HSE06 run on Pb2Hf7O16 in No. 148 finished: calculated lowest direct bandgap = 4.80 eV, calculated band gap with SOC = 4.20 eV
r2SCAN run on CsFe4Te4 in No. 44 finished: calculated lowest direct bandgap = 0.39 eV
HSE06+D3 run on Al8C5S2 in No. 166 finished: calculated lowest direct bandgap = 2.86 eV, density = 2.89 g cm⁻³, decomposition energy ΔEd (compound minus competing phases) = 16 meV atom⁻¹
HSE06 run on La4O4(O2)3 in C2/m finished: calculated lowest direct bandgap = 1.62 eV